DFT results

monoclinic Ba2PrRuO6(100) slab (C2/m)
functional: band alignment (HSE06, as a correction to r2SCAN+rVV10)
remark: from the mean of two faces 1.0 eV apart; about 1.5 eV less on a face of like energy; 4f levels left out
HSE06 CBO vs. InP at the lowest-energy facet: 1.63 eV

Bi2Se2S (R-3m), (0001) surface, against: InP
functional: band alignment (HSE06, as a correction to r2SCAN+rVV10)
HSE06 CBO vs. InP at the lowest-energy facet: -0.93 eV
VBO for holes coming from InP (HSE06, most stable face): 0.16 eV
HSE06 limiting barrier height for carriers from InP: -0.93 eV